Simulation summary

orthorhombic Sr2SnO4 (strontium orthostannate) in Cmce by r²SCAN, averaged at 300 K → avg. mh* 6.16 m_e
CaZnBr4 in I41/a by HSE06 → calculated min. direct gap 4.61 eV
orthorhombic KWO2N in Pmc21 by r²SCAN+rVV10 → atomic volume 13.0 Å^3/atom
monoclinic GaAlGeO5 in C2/c by HSE06 → calculated band-gap energy 4.57 eV
ThSi2-type barium digermanide in I41/amd by r²SCAN, from the optical spectrum → Drude plasma frequency 2.75 eV
cubic Ba2La2Sb3 in I213 by r2SCAN → site magnetic moment (max.) 0.21 μ_B, magnetisation μ0M 0.04 T, absolute spin polarisation at the Fermi level 81 %, ferromagnetic stabilization energy relative to the lowest competing magnetic order 17 meV per magnetic atom
rhombohedral Li2Mg2HgCd5 in R-3m by r²SCAN, from the optical spectrum → Drude plasma frequency 6.59 eV
CaH4As2O8 in P-1 by r2SCAN → calculated density 3.28 g cm⁻³, formation energy with respect to competing phases 23 meV per atom, cohesion energy 4.22 eV atom⁻¹